Simulation summary

formula  space group  system  theory  migration barrier for interstitial Li along the easiest path, by HSE06 [eV]
cubic LuAG  Ia-3d, no. 230  ion: Li, by: interstitial, directions: 1  a search for hops corrected in HSE06 (with a learned potential, which alone relaxed some or all structures)  0.25
orthorhombic calcium chromite  Cmcm, no. 63  ion: Li, by: interstitial, directions: 1  HSE06 (on a learned potential's structures, which DFT didn't relax again where its forces were small, with any size correction from that potential's own relaxations, and in HSE06's lattice)  2.12